Calculated properties

[r²SCAN] Cs interstitial in a-Si₂N₂O, q = +1, ensemble mean over amorphous models, lowest-energy site in each (remark: this method missed its lab check; a learned potential made the glass; the guest binds to a flaw of the glass in some cells): distance from Cs to its nearest atom = 2.74 Å